First-principles data

Crystal & Symmetry & Case & Functional & Remark & Result \\
\hline
Ta$_{4}$N$_{5}$ & I4/m & interstitial aluminum ($\mathrm{Al_{i}}$) diffusion & HSE06 on r2SCAN geometries & not checked against measurements; a hybrid on so coarse a k-mesh is unreliable in a metal & E$_{m}$ along [001] 4.86 eV \\
Ta$_{4}$N$_{3}$ & I4/mmm & interstitial copper ($\mathrm{Cu_{i}}$) diffusion, atomically ordered alloy & RPBE on r2SCAN geometries & not checked against measurements; a lower path may be missing & migration barrier within the (001) plane 4.02 eV; upper bound on the migration barrier for three-dimensional diffusion 4.24 eV; transition-state solution energy of Cu, highest saddle, vs. elemental bulk Cu 7.37 eV \\
cubic indium phosphide & F$\bar{4}$3m & interstitial oxygen ($\mathrm{O_{i}}$) diffusion, path: the lowest for long-range travel, charge 0 & DFT (PBEsol) & - & migration energy ΔE$_{m}$ 1.92 eV \\
titanium disilicide (TiSi$_{2}$) & Fddd & vacancy-mediated aluminum diffusion, occupying the Si lattice site, associated with a missing Si atom, lattice constants in the order c > b > a & RPBE on r2SCAN geometries & not checked against measurements; activation energies built on it missed their lab check & E$_{m}$ (3D) 0.69 eV; highest transition-state energy among the impurity hops, referenced to the ground-state impurity–vacancy complex 0.49 eV \\
Ta & Im-3m & Mn migration by the interstitial mechanism & RPBE on r2SCAN geometries & not checked against measurements; a lower path may be missing; activation energies built on it missed their lab check & E$_{m}$ (3D) 0.26 eV \\
β-silicon nitride & - & interstitial manganese ($\mathrm{Mn_{i}}$) diffusion, path: the lowest for long-range travel along one line, charge 0 & r2SCAN meta-GGA & a doubtful electronic state; not checked against measurements & migration energy ΔE$_{m}$ 0.33 eV; activation volume for migration (positive when the barrier increases with pressure) 0.7 Å^3 \\
Si adatom on the terminating Pt layer of the I4/mmm Pt$_{2}$Si(101) slab & - & lowest-energy termination, no surface reconstruction & RPBE & the same calculation in r2SCAN missed its lab check on pure metals' adatoms; this ideal face wouldn't be stable in equilibrium & migration barrier parallel to [010] 0.37 eV; effective diffusion barrier along [010], formation energy plus migration barrier, stoichiometric crystal at 300 °C 1.32 eV; E$_{m⊥}$, migration barrier perpendicular to the [010] direction 0.37 eV; activation energy for diffusion perpendicular to [010] (formation + migration), stoichiometric crystal at 300 °C 1.32 eV \\
cubic gallium arsenide & - & interstitial titanium ($\mathrm{Ti_{i}}$) diffusion, path: the lowest for long-range travel, charge +1 & DFT (PBEsol) & - & migration energy ΔE$_{m}$ 1.46 eV \\
TaB2 & P6/mmm & Cu migration by the interstitial mechanism & PBEsol on r2SCAN geometries & not checked against measurements & E$_{m}$ (3D) 3.32 eV; transition-state solution energy of Cu, highest saddle, vs. elemental bulk Cu 9.33 eV; energy of the true interstitial relative to the lowest-energy configuration, in which it occupies a host site 3.06 eV; interstitial migration energy E$_{m}$ along a path that never takes a substitutional site 0.26 eV \\
NiAl & Pm-3m & Ru migration by the vacancy mechanism, on Ni's site, paired with a vacancy of Ni & PBEsol on r2SCAN geometries & not checked against measurements; activation energies built on it missed their lab check & E$_{m}$ (3D) 3.44 eV; highest transition-state energy among the impurity hops, referenced to the ground-state impurity–vacancy complex 3.44 eV \\
wurtzite zinc oxide & P6$_{3}$mc & interstitial nitrogen ($\mathrm{N_{i}}$) diffusion, path: the lowest for long-range travel, charge +1 & r2SCAN meta-GGA & not checked against measurements & migration energy ΔE$_{m}$ 2.77 eV \\
ditantalum nitride (Ta$_{2}$N) & P$\bar{3}$1m & interstitial aluminum ($\mathrm{Al_{i}}$) diffusion & optB86b-vdW on r2SCAN geometries & not checked against measurements & migration barrier within the (001) plane 1.55 eV; E$_{m}$ (3D) 2.24 eV; transition-state solution energy of Al, highest saddle, vs. elemental bulk Al 7.57 eV; energy of the true interstitial relative to the lowest-energy configuration, in which it occupies a host site 0.14 eV; interstitial migration energy E$_{m}$ along a path that never takes a substitutional site 1.40 eV \\
anatase TiO2 & I41/amd & In migration by the interstitial mechanism, path: the lowest for long-range travel, charge +3 & r2SCAN meta-GGA & not checked against measurements & migration energy ΔE$_{m}$ 0.90 eV; activation volume for migration (positive when the barrier increases with pressure) -5.6 Å^3; slope of migration energy vs. tensile biaxial strain in the (001) plane 98 meV/%; smallest signed change in migration barrier per unit tensile strain over all orientations, uniaxial stress along [100] -87 meV/%; maximum strain derivative of the migration barrier over orientations, uniaxial stress along [100] (tensile strain positive) 167 meV/% \\
diffusion of the Co self-interstitial along the Σ3 (112)[1-10] symmetric tilt grain boundary in fluorite CoSi2 & - & - & DFT (PBEsol) & not checked against measurements; a path might leave an antisite behind & E$_{m}$ along [11$\bar{1}$] 3.11 eV \\
zirconium nitride (ZrN) & Fm$\bar{3}$m & vacancy-mediated titanium diffusion, replacing zirconium, with a zirconium-site vacancy as its partner & r2SCAN meta-GGA & not checked against measurements; activation energies built on it missed their lab check & E$_{m}$ (3D) 3.93 eV; highest transition-state energy among the impurity hops, referenced to the ground-state impurity–vacancy complex 3.42 eV \\
the Zr adatom on Al/Zr-terminated L12 Al3Zr(111) & - & ideal cut & DFT (PBEsol) & the same calculation in r2SCAN missed its lab check on pure metals' adatoms; its lowest form is Zr on Al's site plus Al adatom; uses lower magnetic states in which it wasn't relaxed & migration activation energy 0.74 eV; diffusion activation energy Q = E$_{f}$ + E$_{m}$, stoichiometric crystal at 300 °C 3.29 eV; migration barrier counted from the lowest metastable state on its path 0.16 eV; saddle-point energy relative to the unreconstructed defect 0.39 eV \\
baddeleyite-type hafnium oxide & - & interstitial tantalum ($\mathrm{Ta_{i}}$) diffusion, path: the lowest for long-range travel along one line, charge +2 & r2SCAN meta-GGA & not checked against measurements & migration energy ΔE$_{m}$ 2.75 eV \\
diffusion of the interstitial H along the Σ7 (321)[-111] symmetric tilt grain boundary in diamond-cubic Si & - & defect charge 0 & DD-PBE0 & not checked against measurements & E$_{m}$ along [$\bar{1}$11] 0.91 eV; E$_{m}$ along [1$\bar{4}$5] 0.91 eV; lowest-direction migration energy relative to bulk 0.52 eV; migration barrier in the easiest direction minus the bulk's, plus the segregation energy -0.44 eV \\
diffusion of the Al vacancy in bulk corundum Al2O3 & - & defect charge -3 & DD-PBE0 & not checked against measurements; no finite-size charge correction & activation barrier for migration 2.24 eV \\
diffusion of the pair of substitutional S and a vacancy on Al sites along the Σ5 (310)[001] symmetric tilt grain boundary in L12 Al3Sc & - & - & DFT (PBEsol) & not checked against measurements & E$_{m}$ along [001] 1.38 eV; E$_{m}$ along [1$\bar{3}$0] 2.24 eV; lowest-direction migration energy relative to bulk 0.03 eV; migration barrier in the easiest direction minus the bulk's, plus the segregation energy -2.31 eV \\
Ta vacancy on the Si/Ta-terminated (110) surface of CuAl$_{2}$-type Ta$_{2}$Si & - & lowest-energy termination, no surface reconstruction & r2SCAN meta-GGA & this method missed its lab check on pure metals' adatoms; a lower path may exist; this ideal face wouldn't be stable in equilibrium & E$_{m⊥}$, migration barrier perpendicular to the [001] direction 5.15 eV \\
fcc silver & - & diffusion of the $\mathrm{Ti_{Ag}}$-$\mathrm{Vac_{Ag}}$ complex, path: the lowest for long-range travel & r2SCAN meta-GGA & a doubtful electronic state & migration energy ΔE$_{m}$ 0.66 eV \\
TaC & Fm-3m & Mo migration by the interstitial mechanism & optB86b-vdW on r2SCAN geometries & not checked against measurements & E$_{m}$ (3D) 0.53 eV; transition-state solution energy of Mo, highest saddle, vs. elemental bulk Mo 11.16 eV \\
adsorbed atomic Nb on Al-terminated Al$_{3}$Nb(001) (D0_22 structure) & - & lowest-energy termination, no surface reconstruction & r2SCAN meta-GGA & this method missed its lab check on pure metals' adatoms; its lowest form is Nb on Al's site plus Al adatom; uses lower magnetic states in which it wasn't relaxed; this ideal face wouldn't be stable in equilibrium & migration activation energy 2.37 eV; diffusion activation energy Q = E$_{f}$ + E$_{m}$, stoichiometric crystal at 300 °C 3.35 eV; saddle-point energy relative to the unreconstructed defect 0.87 eV \\